Simulation summary

CaMgOS (Pca2₁) / r2SCAN shifted to the HSE06 gap / refractive index at long wavelengths: 1.93 / electronic permittivity: 3.74 / refractive index at 589 nm: 1.99 / birefringence at long wavelengths: 0.017 / birefringence at 589 nm: 0.022 / Abbe number: 25
Rb2ThSnTe4 (P2/m) / r2SCAN+rVV10 shifted to the HSE06 gap / refractive index at long wavelengths: 2.79 / electronic permittivity: 7.77 / refractive index at 589 nm: 3.48 / birefringence at long wavelengths: 0.423 / birefringence at 589 nm: 1.092 / onset of direct absorption at 1 per μm: 2.11 eV
Hf(SO4)2·4H2O (Fddd) / r2SCAN+rVV10 shifted to the HSE06 gap / refractive index at long wavelengths: 1.65 / electronic permittivity: 2.71 / refractive index at 589 nm: 1.66 / birefringence at long wavelengths: 0.041 / birefringence at 589 nm: 0.042 / Abbe number: 73
strontium calcium iridium oxide Sr₂CaIrO₆ (Fm3̄m) / r2SCAN shifted to the HSE06 gap / refractive index at long wavelengths: 2.35 / electronic permittivity: 5.53 / refractive index at 589 nm: 2.89 / onset of direct absorption at 1 per μm: 2.28 eV / calculated onset above band gap: 0.77 eV / onset of direct absorption at 10 per μm: 2.38 eV
ZnGeTeO₆ (P312) / r2SCAN shifted to the HSE06 gap / refractive index at long wavelengths: 1.92 / electronic permittivity: 3.70 / refractive index at 589 nm: 1.96 / birefringence at long wavelengths: 0.073 / birefringence at 589 nm: 0.073 / Abbe number: 41
Mn3Si2Te6 (P-31c) / r2SCAN+rVV10 shifted to the HSE06 gap / refractive index at long wavelengths: 3.16 / electronic permittivity: 9.97 / refractive index at 589 nm: 3.91 / birefringence at long wavelengths: 0.242 / birefringence at 589 nm: 0.313 / onset of direct absorption at 1 per μm: 2.01 eV
C₉H₂₀O₄S₂ (P1̄) / r2SCAN+rVV10 shifted to the HSE06 gap / refractive index at long wavelengths: 1.62 / electronic permittivity: 2.61 / refractive index at 589 nm: 1.63 / birefringence at long wavelengths: 0.024 / birefringence at 589 nm: 0.026 / Abbe number: 68
half-Heusler LiAlSn (F-43m) / r2SCAN shifted to the HSE06 gap / refractive index at long wavelengths: 4.31 / electronic permittivity: 18.5 / refractive index at 589 nm: 5.46 / onset of direct absorption at 1 per μm: 1.73 eV / calculated onset above band gap: 1.27 eV / onset of direct absorption at 10 per μm: 1.74 eV
sodium lithium copper fluoride Na₂LiCuF₆ (P2₁/c) / r2SCAN shifted to the HSE06 gap / refractive index at long wavelengths: 1.53 / electronic permittivity: 2.35 / refractive index at 589 nm: 1.56 / birefringence at long wavelengths: 0.005 / birefringence at 589 nm: 0.006 / Abbe number: 23
barium cadmium antimonide Ba₂Cd₂Sb₃ (C2/m) / r2SCAN+rVV10 shifted to the HSE06 gap / refractive index at long wavelengths: 3.58 / electronic permittivity: 12.8 / refractive index at 589 nm: 4.19 / birefringence at long wavelengths: 0.260 / birefringence at 589 nm: 0.750 / onset of direct absorption at 1 per μm: 0.55 eV
Rh2S3 (R-3) / r2SCAN shifted to the HSE06 gap / refractive index at long wavelengths: 4.52 / electronic permittivity: 20.4 / refractive index at 589 nm: 3.95 / birefringence at long wavelengths: 0.036 / birefringence at 589 nm: 0.813 / onset of direct absorption at 1 per μm: 0.99 eV
barium bismuth indium selenide Ba₂BiInSe₅ (Cmc2₁) / r2SCAN+rVV10 shifted to the HSE06 gap / refractive index at long wavelengths: 2.73 / electronic permittivity: 7.45 / refractive index at 589 nm: 3.09 / birefringence at long wavelengths: 0.156 / birefringence at 589 nm: 0.210 / onset of direct absorption at 1 per μm: 2.21 eV
Cr2Ti3Nb(PO4)6 (P1) / r2SCAN+U shifted to the HSE06 gap / refractive index at long wavelengths: 1.90 / electronic permittivity: 3.63 / refractive index at 589 nm: 1.73 / birefringence at long wavelengths: 0.285 / birefringence at 589 nm: 0.137 / onset of direct absorption at 1 per μm: 1.36 eV
CaGeSeO₆ (P3̄1c) / r2SCAN shifted to the HSE06 gap / refractive index at long wavelengths: 1.82 / electronic permittivity: 3.32 / refractive index at 589 nm: 1.85 / birefringence at long wavelengths: 0.053 / birefringence at 589 nm: 0.057 / Abbe number: 50
P2Se (Pm) / r2SCAN+rVV10 shifted to the HSE06 gap / refractive index at long wavelengths: 2.89 / electronic permittivity: 8.35 / refractive index at 589 nm: 3.32 / birefringence at long wavelengths: 0.485 / birefringence at 589 nm: 0.570 / onset of direct absorption at 1 per μm: 1.93 eV
zirconium vanadium oxide ZrVO₄ (P2₁/c) / r2SCAN+U shifted to the HSE06 gap / refractive index at long wavelengths: 2.34 / electronic permittivity: 5.49 / refractive index at 589 nm: 2.47 / birefringence at long wavelengths: 0.079 / birefringence at 589 nm: 0.135 / onset of direct absorption at 1 per μm: 2.54 eV
C26H26Cu2N8O8 (P-1) / r2SCAN+rVV10 shifted to the HSE06 gap / refractive index at long wavelengths: 1.67 / electronic permittivity: 2.78 / refractive index at 589 nm: 1.69 / birefringence at long wavelengths: 0.191 / birefringence at 589 nm: 0.209 / Abbe number: 35
LiSbF4 (P213) / r2SCAN shifted to the HSE06 gap / refractive index at long wavelengths: 1.62 / electronic permittivity: 2.61 / refractive index at 589 nm: 1.64 / Abbe number: 42 / onset of direct absorption at 1 per μm: 6.78 eV / calculated onset above band gap: 0.10 eV
C18H16O5S (P-1) / r2SCAN+rVV10 shifted to the HSE06 gap / refractive index at long wavelengths: 1.82 / electronic permittivity: 3.31 / refractive index at 589 nm: 1.89 / birefringence at long wavelengths: 0.408 / birefringence at 589 nm: 0.495 / Abbe number: 15
CoSc₂IO₈ (Cmmm) / r2SCAN shifted to the HSE06 gap / refractive index at long wavelengths: 2.05 / electronic permittivity: 4.21 / refractive index at 589 nm: 2.12 / birefringence at long wavelengths: 0.286 / birefringence at 589 nm: 0.352 / Abbe number: 21
TmP5 (P21/m) / r2SCAN shifted to the HSE06 gap / refractive index at long wavelengths: 3.35 / electronic permittivity: 11.2 / refractive index at 589 nm: 3.77 / birefringence at long wavelengths: 0.153 / birefringence at 589 nm: 0.432 / onset of direct absorption at 1 per μm: 1.33 eV
AsPoBr (P3m1) / r2SCAN+rVV10 shifted to the HSE06 gap / refractive index at long wavelengths: 4.23 / electronic permittivity: 17.9 / refractive index at 589 nm: 5.26 / birefringence at long wavelengths: 0.272 / birefringence at 589 nm: 0.705 / onset of direct absorption at 1 per μm: 0.57 eV
CrSb₂S₄Br (C2/m) / r2SCAN+rVV10 shifted to the HSE06 gap / refractive index at long wavelengths: 3.11 / electronic permittivity: 9.66 / refractive index at 589 nm: 3.80 / birefringence at long wavelengths: 0.388 / birefringence at 589 nm: 0.681 / onset of direct absorption at 1 per μm: 2.03 eV
strontium magnesium hafnium sulfide Sr₂MgHfS₅ (Cmc2₁) / r2SCAN shifted to the HSE06 gap / refractive index at long wavelengths: 2.33 / electronic permittivity: 5.41 / refractive index at 589 nm: 2.47 / birefringence at long wavelengths: 0.114 / birefringence at 589 nm: 0.158 / onset of direct absorption at 1 per μm: 2.63 eV